Computed values

## ditantalum silicide (space group I4/mcm), isolated Ag solute atom
r2SCAN results
remark: it replaces Si
solution energy at the solubility limit: 1.69 eV
volume difference relative to the pure host: 5.9 Å³ per solute atom

## Eu2Mn5Al12 (space group R-3m), isolated Rh solute atom
r2SCAN results
remark: it replaces Mn
solution energy at the solubility limit: 0.21 eV
volume difference relative to the pure host: 0.0 Å³ per solute atom

## τ7-Fe2Al3Si3, isolated Ca solute atom
r2SCAN results
remark: it replaces Al
solution energy at the solubility limit: 2.63 eV
volume difference relative to the pure host: 10.2 Å³ per solute atom

## Zr3AlC2 MAX phase (space group P63/mmc), dilute O solute on C's site
r2SCAN results
solution energy at the solubility limit: 0.23 eV
volume difference relative to the pure host: -4.4 Å³ per solute atom

## Ni3PdSi4 (space group P21/m), dilute As solute
r2SCAN results
remark: it replaces Si
solution energy at the solubility limit: 0.70 eV
volume difference relative to the pure host: 3.8 Å³ per solute atom

## palladium ditelluride (space group P-3m1), isolated Al solute atom
r2SCAN+rVV10 results
remark: it replaces Pd
solution energy at the solubility limit: 0.27 eV
volume difference relative to the pure host: 2.1 Å³ per solute atom

## W5Si3 (space group I4/mcm), dilute P solute
r2SCAN results
remark: it replaces Si
solution energy at the solubility limit: 0.85 eV
volume difference relative to the pure host: -1.2 Å³ per solute atom

## Ni3Sn4 (space group C2/m), isolated Hf solute atom
r2SCAN results
remark: it replaces Sn
solution energy at the solubility limit: 1.11 eV
volume difference relative to the pure host: -0.9 Å³ per solute atom

## awaruite (FeNi3), isolated Co solute atom
r2SCAN results
remark: it replaces Ni
solution energy at the solubility limit: 0.05 eV
volume difference relative to the pure host: 0.1 Å³ per solute atom
impurity magnetic moment: 1.9 μ_B

## Y7Rh3 (space group P63mc), isolated Sn solute atom
r2SCAN results
remark: it replaces Rh
solution energy at the solubility limit: 0.87 eV
volume difference relative to the pure host: 15.0 Å³ per solute atom

## ThSi2-type YSi2 (space group I41/amd), dilute Se solute
r2SCAN results
remark: it replaces Si
solution energy at the solubility limit: 2.56 eV
volume difference relative to the pure host: 12.4 Å³ per solute atom
vacancy–solute binding energy at the most strongly binding neighbor site: 1.26 eV

## MgPd5P (space group P4/mmm), isolated Al solute atom
r2SCAN results
remark: it replaces Mg
solution energy at the solubility limit: -0.14 eV
volume difference relative to the pure host: -3.0 Å³ per solute atom

## VNiP (space group Pnma), isolated Mn solute atom
r2SCAN results
remark: it replaces V
solution energy at the solubility limit: 0.04 eV
volume difference relative to the pure host: 1.0 Å³ per solute atom
impurity magnetic moment: 3.5 μ_B

## B20 iron monogermanide (space group P213), isolated Ga solute atom
r2SCAN results
remark: it replaces Ge
solution energy at the solubility limit: -0.08 eV
volume difference relative to the pure host: 0.5 Å³ per solute atom

## D022 titanium trialuminide, isolated Sn solute atom
r2SCAN results
remark: it replaces Al
solution energy at the solubility limit: 0.19 eV
volume difference relative to the pure host: 6.5 Å³ per solute atom

## mitrofanovite Pt3Te4, isolated Ca solute atom
r2SCAN+rVV10 results
remark: it replaces Te
solution energy at the solubility limit: 1.36 eV
volume difference relative to the pure host: 2.3 Å³ per solute atom